How well do first-principles methods describe vivianite-type Co3(PO4)2·8H2O?

Density
- calculated, r2SCAN+U+rVV10: 2.91 g/cm³
- measured: 2.769 g/cm³ (298 K)
- measured: 2.77 g/cm³ (powder, 298 K)